- SbTeAt (space group P3m1): r²SCAN+rVV10 average Bader charge of Sb 0.67 e, average Bader charge of Te -0.36 e, average Bader charge of At -0.31 e
- tetragonal MgSnBi₂ (space group I4̄2d): r²SCAN+rVV10 average Bader charge of Mg 1.48 e, average Bader charge of Sn 0.30 e, average Bader charge of Bi -0.89 e
- monoclinic CsNaZnH₄ (space group P2₁/m): DFT-r2SCAN average Bader charge of Cs 0.80 e, average Bader charge of Na 0.86 e, average Bader charge of Zn 0.56 e, average Bader charge of H -0.56 e
- tetragonal Pb₃Ti₂O₇ (space group I4/mmm): DFT-r2SCAN average Bader charge of Pb 1.41 e, average Bader charge of Ti 2.33 e, average Bader charge of O -1.27 e
- orthorhombic Ti₂Cu (space group Cmcm): DFT-r2SCAN average Bader charge of Ti 0.56 e, average Bader charge of Cu -1.12 e
- Sr3Ga4Sn4 (space group Immm): DFT-r2SCAN average Bader charge of Sr 1.39 e, average Bader charge of Ga -0.42 e, average Bader charge of Sn -0.63 e
- BaGaTeO6 (space group P-31c): DFT-r2SCAN average Bader charge of Ba 1.71 e, average Bader charge of Ga 2.01 e, average Bader charge of Te 3.43 e, average Bader charge of O -1.19 e
- hexagonal Ni₅Zn (space group P6̄2m): DFT-r2SCAN average Bader charge of Ni -0.06 e, average Bader charge of Zn 0.31 e
- tetragonal LaY₂Al₃ (space group P4/mmm): DFT-r2SCAN average Bader charge of La 1.06 e, average Bader charge of Y 1.36 e, average Bader charge of Al -1.26 e
- triclinic C₂₀H₁₄F₂O₃ (space group P1̄): r²SCAN+rVV10 average Bader charge of C 0.19 e, average Bader charge of H 0.09 e, average Bader charge of O -1.19 e, average Bader charge of F -0.69 e
- orthorhombic Li₆NBr₃ (space group Ibca): DFT-r2SCAN average Bader charge of Li 0.88 e, average Bader charge of N -2.48 e, average Bader charge of Br -0.94 e
- monoclinic Ca₃NiSi₃ (space group C2/m): DFT-r2SCAN average Bader charge of Ca 1.34 e, average Bader charge of Ni -0.73 e, average Bader charge of Si -1.09 e
- tetragonal Ag₅Au₄Zn₄ (space group I4/m): DFT-r2SCAN average Bader charge of Ag -0.05 e, average Bader charge of Au -0.43 e, average Bader charge of Zn 0.49 e
- rhombohedral Ti₂Pt₃Zn₂ (space group R3̄m): DFT-r2SCAN average Bader charge of Ti 1.61 e, average Bader charge of Pt -1.32 e, average Bader charge of Zn 0.37 e
- monoclinic KYCuSe₃ (space group P2₁/m): r²SCAN+rVV10 average Bader charge of K 0.82 e, average Bader charge of Y 1.94 e, average Bader charge of Cu 0.43 e, average Bader charge of Se -1.06 e
- orthorhombic Hf₃Ni₂Cu (space group Cmmm): DFT-r2SCAN average Bader charge of Hf 1.37 e, average Bader charge of Ni -1.45 e, average Bader charge of Cu -1.21 e
- tetragonal Sc₂Rh₅CuSi₂ (space group P4/mbm): DFT-r2SCAN average Bader charge of Sc 1.67 e, average Bader charge of Rh -0.98 e, average Bader charge of Cu 0.05 e, average Bader charge of Si 0.76 e
- monoclinic LaCu₂Sn₂ (space group C2/m): DFT-r2SCAN average Bader charge of La 1.51 e, average Bader charge of Cu -0.39 e, average Bader charge of Sn -0.36 e
- MoAl3 (space group Immm): DFT-r2SCAN average Bader charge of Mo -2.27 e, average Bader charge of Al 0.76 e
- Zr2Co3Ge (space group P63/mmc): DFT-r2SCAN average Bader charge of Zr 1.43 e, average Bader charge of Co -0.73 e, average Bader charge of Ge -0.66 e
- tetragonal Ba₂Au₄In₂Al (space group I4/mmm): DFT-r2SCAN average Bader charge of Ba 1.34 e, average Bader charge of Au -1.14 e, average Bader charge of In 0.13 e, average Bader charge of Al 1.61 e
- Cu6CoSnS8 (space group F-43m): DFT-r2SCAN average Bader charge of Cu 0.62 e, average Bader charge of Co 0.90 e, average Bader charge of Sn 1.56 e, average Bader charge of S -0.77 e
- tetragonal Ti₅Rh₄Zn (space group P4/mmm): DFT-r2SCAN average Bader charge of Ti 1.39 e, average Bader charge of Rh -1.50 e, average Bader charge of Zn -0.97 e
- tetragonal MoPt₁₄Zn (space group P4/mmm): DFT-r2SCAN average Bader charge of Mo 1.32 e, average Bader charge of Pt -0.15 e, average Bader charge of Zn 0.83 e